Simulation summary

| crystal | symmetry | case | theory | computed VBM–CBM gap [eV] |
|---|---|---|---|---|
| NbS5Ta | #74 | at 2 GPa | GGA-PBE | 0.00 |